Calculated properties

crystal	space group	case	method	result
monoclinic Cd3Ga2Te6	#5	(11-1) facet	r²SCAN+rVV10	γ_surf 0.5 J/m²
tetragonal Ca4In2O	#141	-	r²SCAN+rVV10	magnetic moment per atom 0.0 Bohr magnetons per atom